{"compound": "Cu2CdSiSeTe3", "space_group": "Cm", "method": "PBEsol", "remark": "doubtful: the gap is so narrow that the bands may be inverted", "hole mass (harmonic mean over directions) [m_e]": 0.128}
{"compound": "LaCuHfS4", "space_group": "Imma", "method": "GAM", "hole mass (harmonic mean over directions) [m_e]": 0.691}
{"compound": "Pb3SrNb2O9", "space_group": "P-3m1", "method": "SG4", "remark": "doubtful", "hole mass (harmonic mean over directions) [m_e]": 0.621}
{"compound": "AgAuSrSnCl6", "space_group": "R3", "method": "r²SCAN+D3(BJ)", "hole mass (harmonic mean over directions) [m_e]": 2.351, "highest zone-centre vibration of the computed cell [cm⁻¹]": 240.8}